Simulation summary

Al(N(CH3)2)2I adsorbed on Al-terminated γ-TiAl(110)
functional: rev-vdW-DF2
shortest bond from adsorbate Al to surface Al: 2.77 Å
shortest bond from adsorbate Al to surface Ti: 2.84 Å
shortest bond from adsorbate N to surface Al: 2.02 Å
Al-N bond length within the adsorbate: 2.02 Å
C-N bond length within the adsorbate: 1.48 Å
Al-I bond length within the adsorbate: 2.65 Å

OSG (SiCOH) with one methyl group per Si atom (modeled as Si22C22O33H66), reaction Si-O + HBr → Si-Br + H-O of one molecule with one Si-O bond, molecule in place ahead of cleavage of one typical 1.63 Å bond, between the attacked Si center with 3 O and 1 C ligands and a leaving O shared by 2 Si at an angle of 130 degrees
functional: r2SCAN+rVV10
remark: the glass is a bond-switching model
distance from the attacked Si to the leaving O: 1.65 Å
distance from the attacked Si to the molecule's Br: 4.35 Å
distance from the molecule's Br to the transferred H: 1.45 Å
distance from the leaving O to the transferred H: 1.79 Å